Formula, Symmetry, Case, Theory, Result, expt.
SmPd5Au4, "P4/m, tetragonal", -, "phonons alone in r²SCAN, at 300 K", "electron λ_mfp (300 K, r2SCAN) 24.2 nm", -
CaPbSnTe3, "Imm2, orthorhombic", temperature: 300, r²SCAN+rVV10, "lattice thermal conductivity along the most conductive direction at 300 K (BTE, r2SCAN) 1.62 W/mK; average lattice thermal conductivity κL at 300 K without isotope scattering (Boltzmann transport equation, r2SCAN) 1.04 W/mK; fractional four-phonon contribution to the inverse lifetime of heat-carrying phonons at 300 K from Boltzmann transport theory at the r2SCAN level 24.5 %; phonon mean free path at which the normalized cumulative κL reaches 0.5 (BTE with r2SCAN, T = 300 K) 4.2 nm; r2SCAN phonon thermal conductivity in the a direction at 300 K from Boltzmann transport theory 0.79 W/mK; lattice thermal conductivity along the b axis at 300 K (BTE, r2SCAN) 1.62 W/mK", -
ReOs2GaGe4, "P-4n2, tetragonal", -, r²SCAN, magnetic moment 0.0 μ_B/atom, -
triberyllium diphosphide (Be3P2), "Cmmm, orthorhombic", -, r²SCANh, calculated lowest direct bandgap 1.33 eV; density 2.25 g cm⁻³; energy above the convex hull of competing phases 25 meV per atom, "Be3P2 (α, Ia-3): density = 2.25 g/cm³"
TiRe2Al, "Fm-3m, cubic", -, r²SCAN, shear elastic modulus 61 GPa; E 169 GPa, -
Zn7CoTe8, "F-43m, cubic", -, r²SCAN+rVV10, bulk modulus B0 52 GPa, -
nickel(II) orthosilicate spinel, -, -, r²SCAN+U, shear elastic modulus 110 GPa; E 283 GPa, "shear modulus = 106 GPa (spinel, single crystal, 298 K)"
Cs3SbTe4 (111) surface, "Pnma, orthorhombic", -, r²SCAN+rVV10, surface energy σ 0.2 J/m^2, -